DFT results

- surface step SiHCH3(ads) → SiCH3(ads) + H(ads) on CsCl-structured RuSi(110) with mixed Ru/Si termination: harmonic transition-state theory on optB88-vdW//rev-vdW-DF2 (remark: the same calculation in rev-vdW-DF2 missed its lab check on barriers) decadic logarithm of the forward rate coefficient in s⁻¹ at 200 °C 10.3, decadic logarithm of the forward rate coefficient in s⁻¹ at 300 °C 10.9, decadic logarithm of the forward rate coefficient in s⁻¹ at 400 °C 11.4, log10 of the reverse rate constant in s⁻¹ at 300 °C, per site at unit coverages 10.2
- surface reaction CHC_ads → CH_ads + C_ads over Ir(111): harmonic transition-state theory on rev-vdW-DF2 (remark: this method missed its lab check on barriers) decadic logarithm of the forward rate coefficient in s⁻¹ at 200 °C 5.1, decadic logarithm of the forward rate coefficient in s⁻¹ at 300 °C 6.4, decadic logarithm of the forward rate coefficient in s⁻¹ at 400 °C 7.3, log10 of the reverse rate constant in s⁻¹ at 300 °C, per site at unit coverages 0.4
- formation of Mo(NH)(OH)* from MoO(NH2)* on the Mo/N-terminated (001) surface of β-Mo2N: harmonic transition-state theory on r²SCAN+rVV10//rev-vdW-DF2 (remark: the same calculation in rev-vdW-DF2 missed its lab check on barriers; a much lower path may exist) decadic logarithm of the forward rate coefficient in s⁻¹ at 200 °C -13.0, decadic logarithm of the forward rate coefficient in s⁻¹ at 300 °C -8.5, decadic logarithm of the forward rate coefficient in s⁻¹ at 400 °C -5.3, log10(k_rev/s⁻¹) at 300 °C -3.7
- reaction Ti(N(CH3)2)2Cp(NH)* → Ti(N(CH3)2)Cp(NH)* + N(CH3)2* on N/Ti-terminated TiN(100): harmonic transition-state theory on rev-vdW-DF2 (remark: this method missed its lab check on barriers) decadic logarithm of the forward rate coefficient in s⁻¹ at 200 °C 7.3, decadic logarithm of the forward rate coefficient in s⁻¹ at 300 °C 8.3, decadic logarithm of the forward rate coefficient in s⁻¹ at 400 °C 9.0, log10 of the reverse rate constant in s⁻¹ at 300 °C, per site at unit coverages 1.2
- N(CH3)2 loss from Si(CH3)3(N(CH3)2)* to give Si(CH3)3* + N(CH3)2* on tungsten (110): harmonic transition-state theory on rev-vdW-DF2 (remark: this method missed its lab check on barriers; only an estimate, as no saddle converged) decadic logarithm of the forward rate coefficient in s⁻¹ at 200 °C 6.7, decadic logarithm of the forward rate coefficient in s⁻¹ at 300 °C 7.6, decadic logarithm of the forward rate coefficient in s⁻¹ at 400 °C 8.3, log10 of the reverse rate constant in s⁻¹ at 300 °C, per site at unit coverages -2.5, log10 of the reactive sticking probability at 300 °C -1.4
- reaction SiH3N(CH3)2* → SiH2N(CH3)2* + H* on Co/Si-terminated CoSi(100) precovered with 1.3 iPr-amd per nm², 1.56 nm² cell, iPr-amd: N,N'-diisopropylacetamidinate: harmonic transition-state theory on RPBE//rev-vdW-DF2 (remark: it may split as it lands; may be too fast, as any rise to the separated fragments isn't counted; the reactant is unbound in this method, so this means little) decadic logarithm of the forward rate coefficient in s⁻¹ at 200 °C 12.7, decadic logarithm of the forward rate coefficient in s⁻¹ at 300 °C 12.8, decadic logarithm of the forward rate coefficient in s⁻¹ at 400 °C 12.8
- conversion of surface-bound Zn(C2H5)2F and MoF5 into surface-bound Mo(C2H5)F5 and Zn(C2H5)F on Mo(110): harmonic transition-state theory on optB88-vdW//rev-vdW-DF2 (remark: the same calculation in rev-vdW-DF2 missed its lab check on barriers; a bond is so stretched that an adsorbate may be little more than its pieces; the barrier may be far too high, as the path may not begin at the reactant's lowest pose; only an estimate, as no saddle converged; a reactant or product has no intact minimum) lg(k_f/s⁻¹) at 200 °C, site-normalised, unit coverages 3.1, lg(k_f/s⁻¹) at 300 °C, site-normalised, unit coverages 4.7, lg(k_f/s⁻¹) at 400 °C, site-normalised, unit coverages 5.9
- *CCHCHCHCHC → *CCHCHCCHC + *H over Ru(10-11): harmonic transition-state theory on RPBE//rev-vdW-DF2 decadic logarithm of the forward rate coefficient in s⁻¹ at 200 °C 11.3, decadic logarithm of the forward rate coefficient in s⁻¹ at 300 °C 11.7, decadic logarithm of the forward rate coefficient in s⁻¹ at 400 °C 11.9, log10 of the reverse rate constant in s⁻¹ at 300 °C, per site at unit coverages 6.8
- N(CH3)2 + N2H4 → HN(CH3)2 + NH2NH reaction with all species adsorbed on Hf/N-terminated HfN(100): harmonic transition-state theory on optB88-vdW//rev-vdW-DF2 (remark: the same calculation in rev-vdW-DF2 missed its lab check on barriers; the program warned about an electronic state; a lower minimum lies just before the saddle) lg(k_f/s⁻¹) at 200 °C, site-normalised, unit coverages 13.0, lg(k_f/s⁻¹) at 300 °C, site-normalised, unit coverages 13.1, lg(k_f/s⁻¹) at 400 °C, site-normalised, unit coverages 13.1
- reaction Ta((CH3)3CN)(N(CH3)2)2(NH3)* → Ta((CH3)3CN)(HN(CH3)2)(N(CH3)2)(NH2)* on N-terminated ε-TaN(10-11): harmonic transition-state theory on r²SCAN+rVV10//rev-vdW-DF2 (remark: the same calculation in rev-vdW-DF2 missed its lab check on barriers) decadic logarithm of the forward rate coefficient in s⁻¹ at 200 °C 6.4, decadic logarithm of the forward rate coefficient in s⁻¹ at 300 °C 7.6, decadic logarithm of the forward rate coefficient in s⁻¹ at 400 °C 8.4, log10(k_rev/s⁻¹) at 300 °C 5.2
- reaction CH3C(CH2)NC(CH3)NCCH3(a) → CH3CNC(CH3)NC(CH2)CH2(a) + H(a) on δ-Ni2Si(100), Ni termination, b < a < c axis convention: harmonic transition-state theory on rev-vdW-DF2 (remark: this method missed its lab check on barriers) decadic logarithm of the forward rate coefficient in s⁻¹ at 200 °C 4.9, decadic logarithm of the forward rate coefficient in s⁻¹ at 300 °C 6.3, decadic logarithm of the forward rate coefficient in s⁻¹ at 400 °C 7.3, log10 of the reverse rate constant in s⁻¹ at 300 °C, per site at unit coverages 8.1
- reaction Al(CH3)2(Cp)* → Al(CH3)(Cp)* + CH3* on Al/Ir-terminated IrAl(110): harmonic transition-state theory on RPBE//rev-vdW-DF2 (remark: close to its periodic image, so may depend on the cell's size) decadic logarithm of the forward rate coefficient in s⁻¹ at 200 °C 9.3, decadic logarithm of the forward rate coefficient in s⁻¹ at 300 °C 10.0, decadic logarithm of the forward rate coefficient in s⁻¹ at 400 °C 10.4, log10 of the reverse rate constant in s⁻¹ at 300 °C, per site at unit coverages 5.1, log10 of the reactive sticking probability at 300 °C -1.0
- *CNH → *CN + *H on the Si/Ti-terminated Ti5Si3(0001) facet: harmonic transition-state theory on rev-vdW-DF2 (remark: this method missed its lab check on barriers; the program warned about an electronic state) decadic logarithm of the forward rate coefficient in s⁻¹ at 200 °C 4.1, decadic logarithm of the forward rate coefficient in s⁻¹ at 300 °C 5.8, decadic logarithm of the forward rate coefficient in s⁻¹ at 400 °C 7.0, log10 of the reverse rate constant in s⁻¹ at 300 °C, per site at unit coverages -5.7
- cleavage of fluorine from surface-bound SiF4, with SiF3 and F both staying adsorbed, on NbSi2(10-12) terminated by silicon: harmonic transition-state theory on optB88-vdW//rev-vdW-DF2 (remark: the same calculation in rev-vdW-DF2 missed its lab check on barriers) decadic logarithm of the forward rate coefficient in s⁻¹ at 200 °C 4.9, decadic logarithm of the forward rate coefficient in s⁻¹ at 300 °C 6.0, decadic logarithm of the forward rate coefficient in s⁻¹ at 400 °C 6.8, log10 of the reverse rate constant in s⁻¹ at 300 °C, per site at unit coverages 4.1, log10 of the reactive sticking probability at 300 °C -6.5
- cleavage of the Ni–CH3C(O)CHC(CH2)O bond in Ni(CH3C(O)CHC(CH2)O)(acac)* to form Ni(acac)* and CH3C(O)CHC(CH2)O* on Ni/Si-terminated NiSi(111), acac: acetylacetonate: harmonic transition-state theory on rev-vdW-DF2 (remark: this method missed its lab check on barriers; close to its periodic image, so may depend on the cell's size; the surface itself rearranges; the barrier may be too low, as DFT didn't follow the whole path) decadic logarithm of the forward rate coefficient in s⁻¹ at 200 °C 6.0, decadic logarithm of the forward rate coefficient in s⁻¹ at 300 °C 7.1, decadic logarithm of the forward rate coefficient in s⁻¹ at 400 °C 8.0
- cleavage of hydrogen from surface-bound CH3CH(CH3)NCCH3, with CH3C(CH3)NCCH3 and H both staying adsorbed, on CoSi2(111) terminated by silicon: harmonic transition-state theory on optB88-vdW//rev-vdW-DF2 (remark: the same calculation in rev-vdW-DF2 missed its lab check on barriers) decadic logarithm of the forward rate coefficient in s⁻¹ at 200 °C 0.8, decadic logarithm of the forward rate coefficient in s⁻¹ at 300 °C 2.9, decadic logarithm of the forward rate coefficient in s⁻¹ at 400 °C 4.3, log10 of the reverse rate constant in s⁻¹ at 300 °C, per site at unit coverages 7.1
- the reaction CH3CCH3* → CH3CCH2* + H* on Si-terminated tetragonal WSi2(112): harmonic transition-state theory on rev-vdW-DF2 (remark: this method missed its lab check on barriers) decadic logarithm of the forward rate coefficient in s⁻¹ at 200 °C 6.4, decadic logarithm of the forward rate coefficient in s⁻¹ at 300 °C 7.7, decadic logarithm of the forward rate coefficient in s⁻¹ at 400 °C 8.6, log10 of the reverse rate constant in s⁻¹ at 300 °C, per site at unit coverages 3.2
- *Rh(C2H5)Cl2 → *Rh(C2H4)Cl2 + *H over Rh(111): harmonic transition-state theory on r²SCAN+rVV10//rev-vdW-DF2 (remark: the same calculation in rev-vdW-DF2 missed its lab check on barriers; the slab's lower magnetic state isn't used) decadic logarithm of the forward rate coefficient in s⁻¹ at 200 °C 7.9, decadic logarithm of the forward rate coefficient in s⁻¹ at 300 °C 8.7, decadic logarithm of the forward rate coefficient in s⁻¹ at 400 °C 9.4, log10 of the reverse rate constant in s⁻¹ at 300 °C, per site at unit coverages 4.6
- *AlCl2 → *AlCl + *Cl on the Al/Ni-terminated NiAl(110) facet: harmonic transition-state theory on optB88-vdW//rev-vdW-DF2 (remark: the same calculation in rev-vdW-DF2 missed its lab check on barriers; the saddle has no imaginary mode on a rigid slab) decadic logarithm of the forward rate coefficient in s⁻¹ at 200 °C 7.5, decadic logarithm of the forward rate coefficient in s⁻¹ at 300 °C 8.4, decadic logarithm of the forward rate coefficient in s⁻¹ at 400 °C 9.0, log10 of the reverse rate constant in s⁻¹ at 300 °C, per site at unit coverages 12.3
- reaction between surface-bound Al(C2H5) and H that leaves Al and C2H6 adsorbed on an Al3Ta(110) surface terminated by aluminum: harmonic transition-state theory on rev-vdW-DF2 (remark: this method missed its lab check on barriers; a lower minimum lies just before the saddle) lg(k_f/s⁻¹) at 200 °C, site-normalised, unit coverages -0.3, lg(k_f/s⁻¹) at 300 °C, site-normalised, unit coverages 2.0, lg(k_f/s⁻¹) at 400 °C, site-normalised, unit coverages 3.6
- the reaction Al(N(CH3)2)2* → Al(N(CH3)2)* + N(CH3)2* on Al-terminated RuAl(100): harmonic transition-state theory on RPBE//rev-vdW-DF2 decadic logarithm of the forward rate coefficient in s⁻¹ at 200 °C 3.2, decadic logarithm of the forward rate coefficient in s⁻¹ at 300 °C 5.0, decadic logarithm of the forward rate coefficient in s⁻¹ at 400 °C 6.2, log10 of the reverse rate constant in s⁻¹ at 300 °C, per site at unit coverages 7.8
- elementary step *BH → *B + *H on Co(0001): harmonic transition-state theory on r²SCAN+rVV10//rev-vdW-DF2 (remark: the same calculation in rev-vdW-DF2 missed its lab check on barriers) decadic logarithm of the forward rate coefficient in s⁻¹ at 200 °C 5.3, decadic logarithm of the forward rate coefficient in s⁻¹ at 300 °C 6.7, decadic logarithm of the forward rate coefficient in s⁻¹ at 400 °C 7.7, log10 of the reverse rate constant in s⁻¹ at 300 °C, per site at unit coverages 9.8
- MoSi2(10-11) surface reaction CHCHCHCHC* → CCHCHCHC* + H* (hexagonal crystal structure, Si-terminated slab): harmonic transition-state theory on r²SCAN+rVV10//rev-vdW-DF2 (remark: the same calculation in rev-vdW-DF2 missed its lab check on barriers) decadic logarithm of the forward rate coefficient in s⁻¹ at 200 °C -5.1, decadic logarithm of the forward rate coefficient in s⁻¹ at 300 °C -1.8, decadic logarithm of the forward rate coefficient in s⁻¹ at 400 °C 0.5, log10 of the reverse rate constant in s⁻¹ at 300 °C, per site at unit coverages -0.8
- Al–CH3 bond cleavage in adsorbed Al(CH3), giving Al* + CH3*, on Al/Sc-terminated Al3Sc(111): harmonic transition-state theory on r²SCAN+rVV10//rev-vdW-DF2 (remark: the same calculation in rev-vdW-DF2 missed its lab check on barriers; a stray imaginary mode, so a lower structure may lie near) decadic logarithm of the forward rate coefficient in s⁻¹ at 200 °C -0.7, decadic logarithm of the forward rate coefficient in s⁻¹ at 300 °C 1.8, decadic logarithm of the forward rate coefficient in s⁻¹ at 400 °C 3.5, log10 of the reverse rate constant in s⁻¹ at 300 °C, per site at unit coverages 5.3